r2SCAN+rVV10 run on hydroxylated α-Al2O3(0001) with a bridging OH density of 15.3 nm⁻², band of the C-C stretch of CH bonded to two C and Ru (mixed with the bend of CH bonded to two C and Ru; scissor of CH2 bonded to two C; one mode per cell) at the reacting site after the step Ru(chd)(CO)3 → Ru(chd)(CO)2* + CO (chd = 1,3-cyclohexadiene), cell area 1.4 nm² (remark: the product may have lower forms) finished: mean length of the stretching bonds = 1.414 Å, Cartesian force constant between the bond's two atoms (along the bond) = 30.7 eV/Å², share of the named motion in the band = 41 %
HSE06 run on interstitial H near the interface of ZrO2/SiO2 on Si(001), 0.7 Å into the amorphous SiO2 from interface 2, the first interface of SiO2 with ZrO2, bonded to 1 O at charge +1, bonded to 1 Si at charge -1 (remark: one site in one model) finished: net spin moment (charge state +1) = 0.00 μB, length of the H atom's shortest bond, to O (charge state +1) = 0.961 Å, intrinsic atomic orbital (IAO) charge of the H atom (charge state +1) = 0.43 e
HSE06 run on bixbyite In2O3 [Ia-3], Mg on In's site next to Ti on In's site, charge +1, spin 1/2, on the In site with 6 O at a mean 2.18 Å and the In site with 6 O at a mean 2.19 Å, about C1 symmetry, nucleus: In with 6 O at 2.12 to 2.36 Å, 2.36 Å from the atom with the most spin (remark: a lower, rearranged state exists; the isotropic part lacks core polarization) finished: isotropic ¹¹⁵In hyperfine coupling a = -28.8 MHz, axial ¹¹⁵In hyperfine coupling b (A∥ = a + 2b) = -1.40 MHz
r2SCAN+rVV10 run on Ru(0001) (clean), band of the C-H stretch of CH3 bonded to N (the higher in wavenumber of 2 such; 2 modes per cell) at the reacting site before the step NMe2* → MeN=CH2* + H* (earlier: NMe2 is adsorbed alone), cell area 1.0 nm² (remark: such values missed their lab check in r2SCAN+rVV10) finished: harmonic wavenumber of the band's lowest mode = 2978 cm-1, harmonic wavenumber of the band's highest mode = 2983 cm-1
PBEsol ΔSCF on r2SCAN+rVV10 geometries run on bare AlN (10-10) substrate, Si atom (in Cl2HSi; bonded to H and 2 Cl, and to N of the surface) of reacted SiHCl3 (split into Cl2HSi (on Al and N) and Cl (on Al)), adsorbed at a surface density of 1.08 × 10¹⁴ per cm² (remark: not checked against measurements; other products may be lower) finished: core-level Si 2p3/2 binding-energy shift (relative to Si bonded to H and 3 Cl in gaseous SiHCl3) = -1.98 eV
r2SCAN run on amorphous In-Zn oxide (In:Zn = 1:2), O atom (bonded to 3 In; 2.86 Å from the defect) at an O vacancy holding two H (charge 0; as two H on metals; the missing O was bonded to 2 In and 2 Zn; nearest metals Zn at 1.9 Å, In at 2.4 Å, Zn at 2.6 Å, In at 2.8 Å and Zn at 3.0 Å) (remark: not checked against measurements; a learned potential made the glass; with the core hole its sign may differ) finished: initial-state O 1s binding-energy shift (relative to its element's mean in the defect-free film) = -0.51 eV, initial-state O 1s binding-energy shift (relative to the same atom without the defect) = -0.03 eV
PBEsol on HSE06 geometries run on 3C-SiC [F-43m], Mn on Si's site, 3C polytype, charge 0, spin 3/2, about Cs symmetry, nucleus: C with 3 Si at 1.85 to 1.89 Å and 1 Mn at 1.97 Å, 1.97 Å from the atom with the most spin finished: isotropic ¹³C hyperfine coupling a = -9.75 MHz, axial ¹³C hyperfine coupling b (A∥ = a + 2b) = -1.15 MHz, net spin on the atom (in its Voronoi cell) = -0.008 electrons
PBEsol run on a single Mg adatom at a B step (with a triangular microfacet) of Ag(111) (remark: the same calculation in r2SCAN+rVV10 missed its lab check on metal adatoms) finished: adsorption energy at the step's foot, from the free atom (negative if bound) = -2.259 eV
HSE06 run on silicon, defect pair of an O interstitial defect and Au on a lattice site (O_i–Au_Si), lowest-energy structure taken separately for each charge finished: lowest principal value of the elastic dipole (positive if it expands the crystal) (charge 0) = -0.1 eV, middle principal value of the elastic dipole (positive if it expands the crystal) (charge 0) = 5.0 eV, highest principal value of the elastic dipole (positive if it expands the crystal) (charge 0) = 20.1 eV
RPBE run on cluster of 4 Mn atoms on the bare RuAl(110) surface, minimum-energy configuration found, non-reacted with the surface (remark: the same calculation in r2SCAN+rVV10 missed its lab check; a larger cell may hold a lower, longer shape) finished: binding energy per atom against isolated adatoms (positive if bound) = 0.07 eV, energy to detach one atom as an isolated adatom = 0.01 eV, binding energy per atom against free atoms (positive if bound) = 3.03 eV, energy to split into adsorbed clusters of 2 and 2 atoms = 0.02 eV
HSE06-D3(BJ)//r2SCAN+rVV10 run on bare rutile TiO2(110), etch step *Ti + *OH + HF(g) → *Ti-F + H2O(g) (HF turning OH into H2O; once the site has reacted with 1 HF), 1.15 nm² cell (remark: not checked against measurements; a better way to the gas may need less; no saddle was found; sensitive to the slab's thickness) finished: overall barrier (largest rise from any state to a later one, desorption included) = 1.64 eV
RPBE//rev-vdW-DF2 run on reaction Pt(CH3)2(cod)(g) + 10 (CH3)2NNH2(g) → Pt(s) + 10 CH3NCH2(g) + 10 HCN(g) + 19 H2(g), cod: 1,5-cyclooctadiene (remark: this method missed its lab check, putting depositions too far uphill) finished: electronic reaction energy = 14.82 eV, reaction free energy with each gas at 1 bar (200 °C) = -9.81 eV, reaction free energy with each gas at 1 bar (300 °C) = -13.84 eV, reaction free energy with each gas at 1 bar (400 °C) = -17.93 eV
LDA run on Gd-doped polar orthorhombic ZrO2 (Pca2₁) with Gd on 12.5% of cation sites and charge-compensating vacancies on 3.12% of O sites, (001)-oriented film at +2% epitaxial strain, biaxial, one Zr28Gd4O62 special quasirandom structure, uniform switching in which polar layers become spacers and vice versa (remark: not checked against measurements; a more distorted form of the stress-free polar phase is lower) finished: switching barrier = 22.2 meV per formula unit, energy of the reversed state relative to the start, with the dopants left in place = 20.5 meV per formula unit, spontaneous polarization (half the charge switched along c) = 39.9 μC/cm²
r2SCAN with HSE06 band edges run on HZO [Cmmm], Ca replacing Zr (CaZr) (remark: a further charge may be stable) finished: highest stable charge = 0.00 e, lowest stable charge = -2 e
r2SCAN ΔSCF run on amorphous Ga-Zn oxide (Ga:Zn = 1:1), O atom (neighbours Ga at 1.90 Å (which has 4 O), Zn at 1.99 Å (4 O), Zn at 2.15 Å (5 O), Zn at 2.21 Å (4 O); 2.55 Å from the defect) at an O vacancy (charge 0; the missing O was bonded to 2 Ga and 1 Zn; nearest metals Zn at 1.5 Å, Ga at 1.6 Å, Ga at 2.5 Å, Zn at 3.0 Å and Ga at 3.3 Å) (remark: not checked against measurements; a learned potential made the glass) finished: core-level O 1s binding-energy shift (relative to its element's mean in the defect-free film) = 0.08 eV
optB88-vdW//rev-vdW-DF2 run on reaction N2H4* → 2 NH2* on Rh(111) precovered with 1.9 (MeCp) per nm², surface cell area 1.57 nm² (remark: not checked against measurements) finished: reaction energy (each species adsorbed separately) = -1.37 eV
BEEF-vdW on rev-vdW-DF2 geometries run on uncovered (110) surface of GeO2 with the rutile structure, ordered monolayer of the sulfonic acid C10H5F17O3S (R-SO3H → RSO3* + H*, R = 1H,1H,2H,2H-perfluorodecyl, H* on a surface anion), packing density 2.24 molecules/nm², 2 per supercell (remark: not checked against measurements; sensitive to the slab's thickness) finished: reaction energy per molecule (from the uncoated surface and the gas, negative if favourable) = -2.59 eV
RPBE//rev-vdW-DF2 run on reaction HF* → F* + H* on Ru/Si-terminated CsCl-type RuSi(110) precovered with 14.4 F per nm², surface cell area 0.97 nm² (remark: the surface itself rearranges; the layer rearranges into a lower form than its reference; an adsorbed state may be short-lived; the layer has a lower arrangement that the search missed; counts from the reactant's rearranged layer; the search may have missed a lower arrangement of the layer; may include a further rebuilding of the surface; the layer is metastable; the reactant is unbound in this method, so this means little) finished: activation barrier from the adsorbed reactant = 1.54 eV
RPBE on r2SCAN geometries run on hexagonal vanadium mononitride [P-6m2], vacancy-mediated migration of Pt, N-site species + V_N pair, chemical-potential range cut off by elemental precipitation or spontaneous vacancies, stability against other compounds not imposed (remark: the same calculation in r2SCAN missed its lab check; may not be converged with the cell's size; an upper bound; diffusion in real samples may be far faster) finished: activation energy of diffusion with equilibrium vacancies (V-rich) = 3.28 eV, activation energy of diffusion with equilibrium vacancies (N-rich) = 5.22 eV
transition-state theory on r2SCAN+rVV10 run on a single Co adatom on Al(111) under 3% of biaxial tension (remark: not checked against measurements; the adatom is metastable, as it's lower once it enters or rearranges the surface; it's partly embedded in the top layer; the prefactor is assumed, and may be tenfold off) finished: rate per path of hopping in the easiest direction (25 °C) = 3.4e+07 s⁻¹, rate per path of hopping in the easiest direction (100 °C) = 4.9e+08 s⁻¹, rate per path of hopping in the easiest direction (250 °C) = 1.1e+10 s⁻¹, rate per path of hopping in the easiest direction (400 °C) = 6.6e+10 s⁻¹
PBEsol run on bare monoclinic HfO2(-111), band of the rock of CH3 bonded to N (the highest in wavenumber of 3 such; 2 modes per cell) at the reacting site after the step SiMe2(NMe2)2 → SiMe2(NMe2)* + NMe2*, 1.3 nm² cell (remark: such values missed their lab check in r2SCAN+rVV10; the product may have lower forms) finished: harmonic wavenumber (intensity-weighted mean) = 1208 cm-1
r2SCAN molecular dynamics run on bare W(100), one impact of a neutral 25 eV He atom, incident along the normal, on a line that passes 1.86 Å from W at the top and 1.99 Å from W at the top, slab at 0 K (remark: one trajectory, not a mean) finished: greatest depth of the He (below the host's highest atom, negative above it) = 8.22 Å, closest approach of the projectile to any W atom = 1.04 Å, greatest recoil energy of any of the slab's W atoms = 3.35 eV
LAK on r2SCAN geometries run on amorphous Ga2O3, Ga atom (bonded to 5 O; 2.87 Å from the defect) at interstitial H (charge -1; as H on metal; nearest metals Ga at 1.6 Å, Ga at 2.0 Å, Ga at 2.7 Å, Ga at 2.9 Å and Ga at 2.9 Å) (remark: such values missed their lab check; a learned potential made the glass; usually not the lowest form at this charge) finished: quadrupole coupling C_Q of ⁷¹Ga = 17.0 MHz
rev-vdW-DF2 run on Ni/Si-terminated NiSi(010) with F at the transition state for inward diffusion, b < a < c, F coverage 1.7 nm⁻², linking the lowest-energy adsorption site and the lowest-energy site no deeper than 2.15 Å (remark: the saddle leads to a state with a displaced host atom) finished: largest displacement of a host atom = 1.24 Å, strain energy of the host lattice = 1.71 eV
rev-vdW-DF2 run on the reaction MoOCl4* + Si* → MoOCl3* + SiCl* on Si-terminated tetragonal MoSi2(112) precovered with 16.9 Si per nm², 1.24 nm² cell (remark: this method missed its lab check on clean surfaces' barriers; the surface itself rearranges; the layer rearranges into a lower form than its reference; the layer has a lower arrangement that the search missed; the barrier may be too high, as the path starts above the reactants' lowest state; the barrier may be too low, as DFT didn't follow the whole path; DFT didn't follow the whole path) finished: activation barrier from the separately adsorbed reactants = 1.33 eV
r2SCAN+rVV10 run on Li/Zr co-doped rocksalt GaN with 8.33% Li and 16.7% Zr on the cation sites, relaxed lattice parameters and positions (zero stress), one Ga36Zr8Li4N48 SQS, no configurational averaging finished: effective coordination number of Ga = 5.6, mean bond length of Ga = 2.108 Å, effective coordination number of Li = 5.7, mean bond length of Li = 2.237 Å, effective coordination number of Zr = 5.8, mean bond length of Zr = 2.182 Å
RPBE run on B diffusion along the Σ11 (332)[1-10] symmetric tilt grain boundary in bcc Mo (remark: the same calculation in r2SCAN missed its lab check) finished: activation energy including any defect formation (along [1-10]) = 1.97 eV, activation energy including any defect formation (along [11-3]) = 0.83 eV, activation energy in the easiest direction minus the bulk's = -0.37 eV, activation energy in the easiest direction minus the bulk's, plus the segregation energy = -2.49 eV
RPBE ΔSCF on r2SCAN+rVV10 geometries run on Co(0001) (clean surface), Cl atom (bonded to Zr, and to Co of the surface; one of 2 alike) of intact adsorbed ZrCl4, adsorbed at a surface density of 1.19 × 10¹⁴ per cm² (remark: not checked against measurements) finished: core-level Cl 2p3/2 binding-energy shift (relative to Cl bonded to Zr in gaseous ZrCl4, after adding the adsorbate-free surface's work function) = -2.62 eV
HISS run on a Ga vacancy near the interface of SiO2 on the polar faces of Al0.25Ga0.75N, 5.8 Å into the Al0.25Ga0.75N from interface 1, the metal face, (0001), of Al0.25Ga0.75N against SiO2, at a site bonded to 4 N, Fermi level at the VBM of Al0.25Ga0.75N, against α-Ga (remark: one site in one model; a broken-symmetry spin state; a hybrid's energy for a metal is a doubtful reference; not checked against measurements) finished: formation energy (charge +1) = 6.58 eV, formation energy (charge 0) = 7.55 eV
rev-vdW-DF2 run on GaN(0001), with OH on three in four of the top Ga atoms and H2O on the rest, band of the O-H stretch of weakly hydrogen-bonded OH bonded to Ga (the lower in wavenumber of 2 such; 5 modes per cell), 1.0 nm² cell (remark: not checked against measurements; the slab has an unscreened polarization field) finished: infrared intensity (per cell, field normal to the surface) = 28 km/mol
TASK run on an O vacancy near the interface of orthorhombic Hf0.5Zr0.5O2(100) on amorphous Al2O3, 5.1 Å into the amorphous Al2O3 from interface 1, at a site bonded to 3 Al (remark: one site in one model; a nearby site is lower; a lower state of another sort isn't counted; a lower structure may be missing; the same calculation in HSE06 missed its lab check) finished: effective correlation energy U (charge +1) = -1.49 eV
r2SCAN molecular dynamics run on p(2×2) buckled-dimer model of the bare Si0.5Ge0.5(100) surface, one impact of a neutral 35 eV Ar atom, incident along the normal, aimed at a point 0.1 Å from the highest atom, which is Ge, on a line that passes 0.09 Å from Ge at the top and 1.84 Å from Ge 1.7 Å below the top, slab at 0 K, at the moment of the greatest force on the projectile (remark: the slab is thin for this impact; one trajectory, not a mean) finished: depth of the projectile (below the host's highest atom, negative above it) = -1.23 Å